Simulation summary

The point defect P_S in ordered Mg0.25Cd0.25Zn0.5S (space group I-42m, No. 121) was studied in the study of a defect (r2SCAN, against HSE06's band edges), where its defect's formation energy in mid-gap, under the growth that favours it equals 1.28 eV.
The point defect H_i in ordered Mg0.25Zn0.75Te (space group I-42m, No. 121) was studied in the study of a defect (r2SCAN+rVV10, against HSE06's band edges), where its defect's formation energy in mid-gap, under the growth that favours it equals 1.93 eV.
Cu on Zn's site in ZnInAsSe (space group R3m) was studied in the study of a defect (r2SCAN+rVV10, against HSE06's band edges, with one trapped carrier's self-interaction removed), where its defect's formation energy in mid-gap, under the growth that favours it equals 0.20 eV.
The point defect F_O in calcite-type aluminium orthoborate was studied in the study of a defect (r2SCAN, against HSE06's band edges), where its defect's formation energy in mid-gap, under the growth that favours it equals 1.92 eV.